DFT results

With DFT-r2SCAN, we obtain for MgZrBi in P4/nmm a theoretical band-gap energy of 0.0 eV.
With DFT-r2SCAN, we obtain for Ac₂O₂(SO₄) in C2/c a theoretical band-gap energy of 5.3 eV.
With GW (G₀W₀@r2SCAN), we obtain for Zn₂SnGeP₄ in I4̄ a theoretical band-gap energy of 1.9 eV.
Calculations on RbBaPdF6 in Imma with DFT-HSE06 yield a theoretical band-gap energy of 3.3 eV.
Calculations on LiFeV(P₂O₇)₂ in P1 with r2SCAN+U yield a theoretical band-gap energy of 1.4 eV.
Calculations on Rb2NpO4 in I4/mmm with DFT-HSE06 yield a theoretical band-gap energy of 3.5 eV.
With DFT-r2SCAN, we obtain for half-Heusler YAuSn in F4̄3m a theoretical band-gap energy of 0.1 eV.
With DFT-HSE06, we obtain for CaYbPI in R3m a theoretical band-gap energy of 1.4 eV.